First-principles data

We ran HISS on C adatom over second-layer C, dangling bond backed by three Si, near the SiO₂ interface on polar 4H-SiC (0.5 Å into the amorphous SiO2 from interface 1, the Si face, (0001), of 4H-SiC against SiO2, total charge +1, reaction: among the atoms of C-H + H on an anion, a step that breaks C-H and C-H and forms C-C, Si-C and H-H) (remark: one path at one site in one model; the same calculation in HSE06 missed its lab check) and found that its initial-state energy vs. neutral dangling bond plus gaseous H₂ plus a hole at EV of 4H-SiC is -4.99 eV and its energy of final state w.r.t. neutral dangling bond + gas-phase H₂ + hole at the valence band top of 4H-SiC is -2.83 eV.